Computed values

* FeSe, As substituting for Se in a sheet, 25% As: DFT (PBE) (remark: doubtful) per-atom area change ΔA/A$_{0}$ -1.841 %